Q: What does r²SCAN give for Mg2GaSbN4 [Pmn2_1, No. 31]?
A: The formation energy is -0.56 eV per atom.

Q: What does r²SCAN+rVV10 give for AgZn3GaS5 [C222_1, No. 20]?
A: The formation energy is -0.82 eV per atom.

Q: What does r²SCAN+rVV10 give for sulvanite Cu3VS4?
A: The formation energy is -0.70 eV per atom.

Task: estimate the r²SCAN result for Mn5B6 [Cmmm, No. 65].
Answer: formation energy -0.42 eV per atom

Task: estimate the r²SCAN result for RuGe2 [C2/m, No. 12].
Answer: formation energy -0.23 eV per atom

Q: What does r²SCAN give for rock-salt sodium fluoride [Fm-3m, No. 225]?
A: The formation energy is -2.95 eV per atom.
Experimentally, NaF (Fm-3m) has a formation enthalpy of -136 kcal/mol (rock salt).

Q: What does r²SCAN give for CePtSb [F-43m]?
A: The formation energy is -1.26 eV per atom.

Task: estimate the r²SCAN result for Ra6Sr7H26 [C2/m, No. 12].
Answer: formation energy -0.50 eV per atom